Computed values

Crystal, System, Method, Remark, Result
silicon vacancy near the interface of HfO2/SiO2 on the (001) surface of Si, "3.0 Å into the Si from interface 1, upper (001) face of Si against SiO2, site bonded to 4 Si, EF at the Si VBM, vs. Si", HISS, one site in one model; not converged with the cell's size; not checked against measurements, formation energy (charge -2) 6.93 eV
atomic H adsorbed on Al-terminated γ-TiAl(110) precovered with 10.2 CH3 per nm², lateral cell area: 1.37 nm², optB88-vdW//rev-vdW-DF2, the same calculation in rev-vdW-DF2 missed its lab check on clean surfaces; the surface itself rearranges; the layer rearranges into a lower form than its reference; may include a further rebuilding of the surface, formation energy (against H2(g)) -0.77 eV; change in adsorption energy from the clean surface (positive if weaker) -0.23 eV
SiH3 adsorbed on Ir(111) precovered with 2.5 Me-amd per nm², "1.61 nm² cell, Me-amd: N,N'-dimethylacetamidinate", optB88-vdW//rev-vdW-DF2, the same calculation in rev-vdW-DF2 missed its lab check on clean surfaces; a bond is so stretched that an adsorbate may be little more than its pieces, formation energy (against SiH4(g) and H2(g)) -1.88 eV
TaI adsorbate on the silicon-terminated (10-12) face of TaSi2 already covered by 15.7 additional silicon atoms per square nanometer, lateral cell area: 1.53 nm², RPBE//rev-vdW-DF2, the same calculation in rev-vdW-DF2 missed its lab check on clean surfaces; the surface itself rearranges; the layer rearranges into a lower form than its reference; the layer is metastable, "formation energy (against Ta(s), HI(g) and H2(g)) -1.78 eV; change in adsorption energy from the clean surface (positive if weaker) -0.16 eV"
In vacancy in the interfacial region of pseudomorphic In0.5Ga0.5As on InP(001), "5.1 Å into the In0.5Ga0.5As from interface 1, at a site bonded to 4 As, Fermi level at the VBM of In0.5Ga0.5As, against tetragonal In", HISS, one site in one model; the defect moves or rebonds away from this site; not converged with the cell's size; a hybrid's energy for a metal is a doubtful reference; not checked against measurements, formation energy (charge +1) 3.32 eV
"CH2C(CH2)NH on the Al/Cu-terminated η2-CuAl(001) surface, with a the longest and b the shortest cell axis", -, rev-vdW-DF2, this method missed its lab check, "formation energy (against CH4(g), NH3(g) and H2(g)) 1.57 eV"
CHC(O)CHC(O)O_ads on platinum (111), -, optB88-vdW//rev-vdW-DF2, the same calculation in rev-vdW-DF2 missed its lab check, "formation energy (against CH4(g), H2O(g) and H2(g)) 6.32 eV"
silicon vacancy near the interface of SiO2 with the (001) surface of relaxed Si0.25Ge0.75, "2.4 Å deep on the Si0.25Ge0.75 side of interface 1, 2 Ge + 2 Si nearest neighbours, EF = E_VBM(Si0.25Ge0.75), referenced to elemental Si", DFT-r2SCAN, one site in one model; the defect moves or rebonds away from this site; its rebonding leaves an atom further out short of a bond; not converged with the cell's size; not checked against measurements, formation energy (charge -3) 3.83 eV; formation energy (charge -4) 4.48 eV